First-principles data

Within r²SCAN, monoclinic Y4N2STeSe (space group Cm, #8) is found to have an energy at which optical absorption first reaches 10 per micrometre of 2.910 eV, a reflectivity at 589 nm of 22.55 %, a real part of the complex refractive index at 589 nm of 2.806, an extinction coefficient κ (λ = 589 nm) of 0.078, a real part of the complex refractive index at 193 nm of 2.076 and an extinction coefficient κ (λ = 193 nm) of 1.704.